Calculated properties

[r²SCAN] ordered Cs0.5Rb0.5SnBr3 (P4/mmm, #123), +3% biaxial (100) strain at constant perpendicular cell length: average of the two in-plane principal stresses (tension taken as positive) = 1.417 GPa